Simulation summary

| Formula | Symmetry | System | Method | Remark | Result |
|---|---|---|---|---|---|
| TiSn3S7Se | R3m | - | evGW@r2SCAN | - | calculated band gap 1.60 eV |
| Sn3S2Se4 | P3m1 | - | GLLB-SC | - | m_h* (harmonic average over directions) 0.626 m_0 |
| VOCl (vanadium(III) oxide chloride) | - | two-dimensional (2D) nanosheet, strained +2.4% along both in-plane axes | WC | - | work function Φ 5.42 eV |
| intermetallic Ag2Sn5 | C2/m | constrained to the Ag2In5 lattice | AM05 | doubtful | near-Fermi-level density of states (DOS, window half-width ≈ 0.2 eV) 0.406 states/eV per atom |
| BaZnS2O8 | P-3 | - | DFT-LDA | - | calculated E_g^dir 5.473 eV |
| intermetallic LaCoAlGa | Cmc2_1 | - | vdW-DF-cx | - | near-Fermi-level density of states (DOS, window half-width ≈ 0.2 eV) 0.482 states/eV per atom |
| lead mercury zinc telluride (Pb2HgZn2Te5) | R3m | - | DFT (PBEsol) | doubtful: the gap is so narrow that the bands may be inverted | CBM effective mass 0.38 m_0 |
| intermetallic TaPt2Ni | I4/mmm | - | HSE06 hybrid DFT | - | near-Fermi-level density of states (DOS, window half-width ≈ 0.2 eV) 0.304 states/eV per atom; avg. Fermi velocity v_F 6.767 10⁵ m/s; Voigt–Reuss–Hill shear modulus 123.4 GPa; isotropic Young's modulus in the Voigt–Reuss–Hill (VRH) scheme 322.9 GPa; ΔE relative to Pmmn 1.36 meV atom⁻¹; Poisson's ratio (Voigt–Reuss–Hill average) 0.308 |